DFT results

At the LAK ΔSCF on r²SCAN geometries level, an O atom (bonded to 2 W at 2.04 to 2.11 Å and 1 Hf at 2.05 Å; 3.6 Å from the defect's centre; 1.6 Å into the monoclinic HfO2(010) from the electrode's outer plane) at H on O's site (1.8 Å into the monoclinic HfO2(010) from the electrode's outer plane) in a stack of (010)-oriented monoclinic HfO₂ between (110)-oriented tungsten electrodes with an additional 5.6 oxygen atoms per square nanometre (remark: atoms' shifts narrowly missed their lab check; one small model of the interface; includes a wider rearrangement of the stack; the oxide's binding energies are probably too high) shows an O 1s XPS peak position in binding energy (EF = 0, calibrated to one measured peak) of 530.20 eV. At the HSE06 ΔSCF on r²SCAN geometries level, a Ga atom (neighbours O at 1.86, 1.88 and 1.94 Å; H at 1.56 Å; nearest metal Ga at 3.13 Å; 1.56 Å from the defect) at an O vacancy holding one H (charge -1; as H on metal; the missing O was bonded to 3 Ga; nearest metals Ga at 1.5 Å, Ga at 1.7 Å, Ga at 2.1 Å, Zn at 3.6 Å and Ga at 3.6 Å) in a-Ga-Zn-O (cation ratio Ga:Zn = 2:1) (remark: not checked against measurements; a learned potential made the glass; metals trap two of the electrons; without the cell's charged background, about 0.2 eV higher per unit of positive charge) shows a Ga 2p core-level shift (CLS) from the mean Ga binding energy in the pristine film of -0.21 eV. According to PBE0-D3(BJ) on r²SCAN+rVV10 geometries, the reaction Si-H + H2S → Si-SH + H2 of one molecule with one Si-H bond in hydrogenated amorphous silicon, with 10% H (modelled as H12Si108) (mean over 3 typical bonds) (remark: barely checked against measurements; a learned potential made the glass; some cells of the glass have a lower form; probably about 0.2 eV too low, to judge by coupled cluster on molecules) has a saddle-point energy (isolated molecule + pristine glass taken as zero) of 1.63 eV. According to rev-vdW-DF2, HCOO on Ru(101̄5) with 1.2 dmpd nm⁻² preadsorbed (1.69 nm² cell, dmpd: 2,4-dimethylpentadienyl) (remark: this method missed its lab check on clean surfaces; the clean surface's cell may differ in width) has a shift in adsorption energy vs. the clean surface (positive if weaker) of 0.07 eV. According to PBEsol, the band of the antisymmetric Ti-N stretch of NH bonded to three Ti (mixed with the antisymmetric Ti-N stretch of N bonded to Mo and three Ti; 13 modes per cell) at the reacting site after the step N-H* + MoO2Cl2 → N-MoO2Cl* + HCl on NH-terminated TiN(111), with NH occupying all the next-layer N sites (cell covering 0.9 square nanometres) (remark: such values missed their lab check in r2SCAN+rVV10; an idealized termination; the product may have lower forms; less sure, as it couples to atoms that were held) has an intensity-weighted average harmonic wavenumber of 430 cm-1. At the rev-vdW-DF2 level, H₂* on Al/Co-terminated CoAl(110) precovered with 14.3 Al*/nm² (0.91 nm² of surface per periodic cell) (remark: this method missed its lab check on clean surfaces; an adsorbed state may be short-lived; it may split as it lands) shows a shift in adsorption energy vs. the clean surface (positive if weaker) of -0.02 eV. At the rev-vdW-DF2 level, Ni(iPr-amd)2 adsorbed on Al/Ni-terminated NiAl(110) precovered with 12.2 Al per nm² (1.64 nm² cell, iPr-amd: N,N'-diisopropylacetamidinate) (remark: the surface itself rearranges) shows a shortest Ni–Al bond length between adsorbate and surface of 2.35 Å. According to ωB97M-V//ωB97X-D3(BJ), gaseous CoH(EtCp) has a multiplicity of the electronic ground state of 4. At the rev-vdW-DF2 level, the reaction AlH(CH3)2* → AlH(CH3)* + CH3* on Al/Sc-terminated Al3Sc(111) precovered with 8.6 CH3 per nm² (1.16 nm² cell) (remark: this method puts whole depositions too far uphill; the layer rearranges into a higher form than its reference, and a lower one may exist) shows a ΔEr (each adsorbed species calculated separately) of 1.04 eV. At the HSE06 on r²SCAN geometries level, a Zn atom (bonded to 4 O at 1.92 to 2.17 Å) in amorphous In-Ga-Zn oxide (In:Ga:Zn = 1:1:4) (defect-free, quenched sample 5) (remark: such values missed their lab check; a learned potential made the glass) shows an electric quadrupole interaction constant C_Q(⁶⁷Zn) of 32.6 MHz. According to LAK on r²SCAN geometries, an In atom (bonded to 5 O; to 6 O without the defect; 2.78 Å from the defect) at an O vacancy holding one H (charge -1; as H on metal; the missing O was bonded to 1 In, 2 Ga and 1 Zn; nearest metals Ga at 1.6 Å, Ga at 1.8 Å, Zn at 2.5 Å, In at 2.8 Å and Ga at 3.3 Å) in amorphous In-Ga-Zn-O (In:Ga:Zn = 2:3:1) (remark: such values missed their lab check, which had only other elements; a learned potential made the glass; metals trap two of the electrons, and in HSE06 such forms are almost never as stable as charge +1; the sign means little, as η is near 1) has a ¹¹⁵In nuclear quadrupole coupling constant (C_Q) of 282 MHz. At the RPBE level, a normal Si-Si bond close to the Si(001)/SiO₂ interface in model 2 (1.9 Å into the Si from interface 1, total charge 0, reaction: Si-Si + HF → Si-F + H-Si) (remark: one path at one site in one model; an end point may not be fully relaxed; the reactants have a lower arrangement; not checked against measurements) shows a forward energy barrier of 1.42 eV and an EFS − EIS of -0.60 eV.